{"compound": "Mg-Y-Au compound Mg3YAu4", "space_group": "No. 123", "method": "DFT (LDA)", "calculated E_g [eV]": 0.00}